Calculated properties

PBEsol run on NbNi17 (space group Amm2), close pair finished: shortest Nb–Nb distance = 2.736 angstrom
MS-B86bl run on orthorhombic AgPS (100) surface (space group Pnma), 5.9 Å slab finished: conduction band minimum below the vacuum level = 4.29 eV
r2SCAN run on cubic LaCrF₆ (001) surface (space group Fm3̄m), 8.4 Å slab finished: conduction band minimum below the vacuum level = 3.80 eV
r2SCAN run on Sr2SnO4 (space group Cmce), Hf substituting for Sn, 1 in 4 finished: ΔE_sub = -5.69 eV
PBE0-1/3 run on 3R-MoS2 (space group R3m), Bi substituting for Mo, 1 in 12 finished: total spin moment m_s of the cell = 1 μ_B
HSE06 run on orthorhombic ordered Si₀.₅Ge₀.₃Sn₀.₂ (space group Imm2), neutral silicon antisite on the germanium site (site 3 of 3), 30-site supercell finished: computed widest band gap in the vicinity of the Fermi level = 0.522 eV, computed ε(lowest unoccupied) − ε(highest occupied) = 0.522 eV
PBEsol run on trigonal NiPtBi₂ (space group P3̄m1) finished: density of states within about 0.4 eV of the Fermi energy = 0.556 states/eV per atom
PET-MAD-S 1.6 (machine-learned potential) run on monoclinic Ti₂RhS₄ (space group C2/m) finished: volume = 16.5 A^3/atom
PBEsol run on Sm3SbO3 (space group C2/m), (100) surface, 11.9 Å film finished: average distance from each atom to its closest neighbor = 2.392 angstrom, separation of the film's two opposite outermost atomic planes = 10.20 angstrom, separation of the closest pair of atoms = 2.211 angstrom
r²SCAN+SOC run on orthorhombic CaRh₂B₂ (space group Fddd) finished: heat of formation = -0.69 eV/atom
r2SCAN run on rhombohedral Gd₃YO₆ (space group R3̄) finished: computed widest band gap in the vicinity of the Fermi level = 4.127 eV, computed ε(lowest unoccupied) − ε(highest occupied) = 4.127 eV
HSE06 run on Cs2PbCd2Se4 (space group C2/m) finished: electron effective mass m* = 0.41 m₀
SG4 run on triclinic Ir₈SiO₁₅ (space group P1), large pair separation (remark: doubtful: it includes the strain energy of another functional's geometry) finished: binding energy E_b of the defect pair (negative for attraction) = -0.458 eV
LDA run on hexagonal Nb₃Ti₃Ge₂Si (space group P6̄2m) finished: density of states within about 0.4 eV of the Fermi energy = 0.799 states/eV per atom
PBEsol run on Ta2WMo2Si3 (space group C2/c), Pb substituting for Ta, 1 in 8 (remark: doubtful: the cell isn't fully relaxed) finished: ΔE_sub = 4.64 eV
r2SCAN run on C15 RbBi₂, indium dopant on a bismuth site, substitution level 1/16 (remark: doubtful: the k-mesh, or the interpolation on it, may be too coarse) finished: change in cell volume per atom = 0.005 %
r2SCAN run on stannite-type Cu₂HgGeTe₄, zinc dopant on a mercury site, substitution level 1/4 finished: ΔE_sub = -0.59 eV
PBEsol run on ThPo2Br2 (space group C2/m), (001) surface, 20.2 Å film finished: computed band-gap energy = 0.00 eV
HSE06 run on orthorhombic IrGe (110) surface (space group Pnma), 9.0 Å slab finished: density of states within about 0.2 eV of the Fermi energy = 0.348 states/eV per atom
PBEsol run on SrMn2SiGe (space group Cmcm) (remark: doubtful: it relaxed to a cell whose proportions differ from the given one's by over 8%) finished: heat of formation = -0.33 eV/atom
HLE17 run on rhombohedral NaF₃ (112̄0) surface (space group R3̄m), 5.6 Å slab finished: IP = 10.13 eV
HSEsol run on GaSe (gallium selenide), nanosheet finished: IP = 6.06 eV
r2SCAN run on tetragonal Hf₂Pt₉Pd (space group P4/mmm), neutral palladium antisite on the hafnium site, 24-site supercell (remark: doubtful) finished: density of states within about 0.4 eV of the Fermi energy = 0.962 states/eV per atom
PBEsol run on ilmenite-type lithium niobate (space group R3̄), iridium dopant on a niobium site, substitution level 1/8 finished: ΔE_sub = 8.15 eV